Calculated properties

PBEsol on r²SCAN+rVV10 geometries gives a slab model of the monoclinic ZrO₂ (111) surface (P21/c, free-standing, 5 cation layers) (ε_xx = ε_yy = -3%, clean slab) (remark: not checked against measurements) a surface energy (mean of both faces, relative to the equally strained crystal) of 1.18 J/m2, an E_rel (ref. bulk m-phase, P21/c, at zero strain) of 399.9 meV per cation, a relative energy of the identically strained bulk counterpart (unstrained monoclinic P21/c bulk taken as zero) of 57.7 meV per cation and an absolute vacuum-level difference between the two surfaces of 0.00 eV. HSE06 on r²SCAN+rVV10 geometries predicts that a slab model of the monoclinic HfO₂ (100) surface (P21/c, free-standing, 7 cation layers) (clean slab) (remark: not checked against measurements) has a surface energy (mean of both faces) of 2.04 J/m2, an energy measured from that of the bulk P21/c monoclinic structure of 494.5 meV per cation and an absolute vacuum-level difference between the two surfaces of 0.26 eV.